Computed values

We ran r2SCAN+rVV10 on N-adsorbed W(110) (θ = 14.2 N/nm², initially adsorbate-free surface) (0.85 nm² cell) (remark: a rebuilt layer, which a real surface needn't reach; from a provisional projection) and found that its initial (pre-modification) average ICOHP of the surviving W–W back bonds of a lifted surface W that gains 3 N from the added atoms is -2.57 eV and its average ICOHP of the intact back bonds to W after modification, for a lifted surface W atom bonded to 3 added N is -2.13 eV.